crystal; space group; system; method; result
La₃RhPt₂Sn₃; #157; -; PBEsol; average DOS within approximately ±0.4 eV of the Fermi level 0.421 states/eV per atom
SrWO₄(010) surface; #13; 11.6 Å film; PBEsol; surface energy σ 0.5 J m⁻²